Simulation summary

formula & symmetry & case & theory & result \\
\hline
(110)-oriented uranium trisilicide surface & Pm$\bar{3}$m, no. 221 & - & r²SCAN & work function 4.12 eV \\
U$_2$Tl$_2$O$_7$ & Imma, no. 74 & - & PBEsol & density 8.71 g/cm³ \\
Rb$_3$MoO$_5$H & C2, no. 5 & - & r²SCAN & density 3.82 g/cm³; cohesive energy 4.44 eV/atom \\
LuCsO$_2$ & P2$_1$/m, no. 11 & temperature: 300, carriers: holes, doping: 19 & r2SCAN's bands with HSE06's correction to the gap (without spin-orbit coupling) & calculated band gap of the bands used 3.30 eV \\
(001)-oriented VZrP surface & Pnma, no. 62 & - & r2SCAN+rVV10 & surface energy 2.65 J/m2 \\
CsSiBr$_3$ & P2$_1$/m, no. 11 & - & r²SCAN & electronic permittivity by r2SCAN 3.23 \\
GaRuAc$_2$ & Amm2, no. 38 & - & r2SCAN+rVV10 & net moment 0.00 μB/atom \\
TaCo2Ni & R-3m & - & r²SCAN & energy of formation -0.19 eV/atom \\
B2 PdBe & Pm-3m & (100) surface & PBE & surface energy 1.75 J/m2 \\
Si: the Si(001) surface with 1 As, 1 P, 1 Si and 2 H added, structure bbb250 & - & - & PBEsol & energy from the start -1.53 eV \\
VBeRbO$_4$ & F$\bar{4}$3m, no. 216 & - & PBE0 & volume 15.9 Å³/atom \\
ordered K$_{0.8}$Li$_{1.2}$O & I4/mmm, no. 139 & - & r²SCAN & volume 12.0 Å³/atom \\
SrZnOS & P63mc & - & r²SCAN & volume 19.2 Å³/atom \\
In$_2$CdAg$_2$S$_5$ & P2$_1$, no. 4 & - & DD-RSH-CAM with spin-orbit coupling & calculated excess of the least direct gap over the band gap by DD-RSH-CAM 0.00 eV \\
SiC: 4H-SiC with 3 O added, structure 54a8da & - & - & PBEsol & energy from the start 0.92 eV \\
Rh$_2$Al$_2$ZnO$_7$ & P6$_3$mc, no. 186 & - & r²SCAN & volume 10.1 Å³/atom \\
(100)-oriented FePrSi$_3$ surface & I4mm, no. 107 & - & r²SCAN & surface energy 1.18 J/m2 \\
ordered Na$_{0.5}$Li$_{1.5}$O & Pn$\bar{3}$m, no. 224 & - & rev-vdW-DF2 & density 2.09 g/cm³; energy above competing phases 133 meV/atom \\
ThTc2Si2 & I4/mmm & - & r²SCAN & calculated band gap 0.00 eV \\
CsBaRh4Ge4 & Cmmm & - & r²SCAN & density 7.10 g/cm³; energy above competing phases 34 meV/atom; cohesive energy 4.63 eV/atom; states at Fermi level 0.28 per eV per atom \\
B2 RuV & - & nonmagnetic calculation & r2SCAN+rVV10 & density 9.55 g/cm³; cohesive energy 6.09 eV/atom; states at Fermi level 1.47 per eV per atom \\
(001)-oriented NiBaP surface & Pnma, no. 62 & nonmagnetic calculation & r²SCAN & surface energy 0.62 J/m2 \\
Cu$_4$TlSe$_3$ & P4/mmm, no. 123 & element: Cu, temperature: 600, vacancies: 0 & PET-MAD corrected by r2SCAN, by classical dynamics & log tracer diffusion coefficient of Cu (or its upper limit) at 600 K in the perfect crystal -7.00 log₁₀ of cm²/s; activation energy of Cu's diffusion in the perfect crystal, in dynamics under a potential corrected by DFT 0.59 eV \\
Th2FeNiI & #187 & - & r²SCAN & density 9.15 g/cm³; energy above competing phases 86 meV/atom; cohesive energy 4.96 eV/atom; states at Fermi level 0.87 per eV per atom \\